DFT results

## GaAl6Sb4As3 [R3m]
N12-SX results
theoretical direct gap Eg,dir: 1.105 eV

## Ni2Ga2Al [P-3m1, no. 164], ε_biax = +1% in the (0001) plane
r²SCAN results
remark: without LO-TO splitting
top zone-centre optical mode: 346 cm-1

## W3Rh [Pm-3n, no. 223]
GGA-PBEsol results
lowest Γ-point phonon frequency excluding acoustic modes (imaginary reported as negative): 84.83 cm-1

## In2NAs [P-4m2, no. 115]
LDA results
V/N: 20.8 Å^3/atom

## Pb3SnS2Se2 [R-3m, no. 166]
GGA-PBEsol results
formation energy from the elements: -0.52 eV per atom

## MgCd2WN4 [I-42m, no. 121]
PBEsol on HSE06 bands + SOC results
electron mobility averaged over all directions at 300 K: 94.49 cm² V⁻¹ s⁻¹
μe,ab (300 K): 88.81 cm² V⁻¹ s⁻¹
electron mobility parallel to c at 300 K: 105.9 cm² V⁻¹ s⁻¹

## w-aluminum nitride, [1-100], [11-20] shear strain component = +4.5%
r²SCANh results
theoretical direct gap Eg,dir: 5.630 eV
experiment: unstrained AlN (wurtzite, P63mc): band gap 6.02 eV (298 K)

## MoPt2 [Immm, no. 71]
TM results
average DOS within approximately ±0.2 eV of the Fermi level: 0.621 states/eV per atom
Fermi velocity averaged over the Fermi surface: 5.227 10⁵ m/s